GGA-PBEsol run on In2GaAs3(010) [Cc], 12.6 Å thick film finished: calculated minimum direct band gap = 0.670 eV
HSE06@PBE run on Al2InGaO6 [P-3m1] finished: calculated minimum direct band gap = 4.706 eV
GGA-PBE run on InGaAl2P4 [R3m] finished: calculated minimum direct band gap = 1.351 eV
HSE06 hybrid DFT run on Mg2AsI [R3m] finished: calculated minimum direct band gap = 1.407 eV